crystal, symmetry, functional, magnetic moment [μB/atom]
VFeSi2, P21, DFT (r2SCAN), 0.53
Mg2Pd3In, R-3m, DFT (r2SCAN), 0.00
AcIn5, P6/mmm, DFT (r2SCAN), 0.00
Ag2GeTeSe2, Cmc21, HSE06+D3, 0.00